Simulation summary

When a (11-20)-oriented trigonal Br6MgRbSb surface (P312, #149) (7.1 Å slab) is calculated with PBEsol+D3 (remark: doubtful: it includes the strain energy of another functional's geometry), the surface energy is 0.3 J m-2.
When the (101) surface of Fe3Pt2Ni (P4/mmm) (10.3 Å film) is calculated with vdW-DF-cx, the magnetization M is 1.7 μB per atom.
When a (11-20)-oriented rhombohedral MgS2Sc surface (R-3m, #166) (3.6 Å slab) is calculated with HSE06 (remark: doubtful: it includes the strain energy of another functional's geometry), the surface energy is 0.9 J m-2.
We ran HSE06 on a (100) film of Al4CuRu (around 12 angstroms thick, outermost aluminum swapped out for gallium) and found that its electron work function is 4.3 eV.
We ran HSE06 on cubic BiPu4Sb3 (Pm-3m, #221) and found that its magnetization M is 2.5 μB per atom.
We ran HISS on the (11-20) surface of BaLa2Pt (R-3m) (6.3 Å film) and found that its calculated band gap is 0.0 eV.
When a (100)-oriented monoclinic Cr2F8MnZn surface (C2/m, #12) (3.4 Å slab) is calculated with r2SCAN (remark: not the ground state), the maximum site-projected spin moment is 4.318 μ_B.
When the (100) surface of AuCu2Zn (I-4m2) (5.6 Å film) is calculated with HSE06, the average DOS within approximately ±0.2 eV of the Fermi level is 0.241 states/eV per atom.
We ran r2SCAN on tetragonal As4Ga2MgSn (I-42m, #121) and found that its formation enthalpy is -0.4 eV per atom.
We ran LDA on monoclinic Mo2S5SeTi (Cm, #8) and found that its calculated band gap is 0.0 eV.
When the Au_Pd defect in tetragonal GaPdRh (I4mm, #107) (1-in-9 replacement) is calculated with HSE06, the average DOS within approximately ±0.4 eV of the Fermi level is 0.404 states/eV per atom.
When a (010) film of Ag2AlMn2S6 (thickness ≈ 10 Å, indices referred to the ordered cell) is calculated with r2SCAN, the ionisation energy is 5.5 eV.
We ran HSE06+D3 on monoclinic Al2GaIn3Te6 (Cm, #8) and found that its energy of mixing ΔE_mix (reference states: Ga2AlTe3 and In2AlTe3, both in space group C2/m) is 8.806 meV/atom.
When the Mg_Au defect in trigonal As4Au2Ba3Zn2 (P-3m1, #164) (1-in-6 replacement) is calculated with SOGGA (remark: doubtful), the total spin magnetic moment of the cell is 0.334 μ_B and the maximum site-projected spin moment is 0.007 μ_B.
When tetragonal NpSbSe (P4/nmm, #129) is calculated with SCAN+rVV10, the average DOS within approximately ±0.4 eV of the Fermi level is 1.859 states/eV per atom, the spin polarization near the Fermi level is 92.05 % and the maximum site-projected spin moment is 3.938 μ_B.
We ran MS1 on Ni substituting for Pt in LaPtPdIn (P-6m2) (1 in 8) and found that its average DOS within approximately ±0.4 eV of the Fermi level is 0.483 states/eV per atom.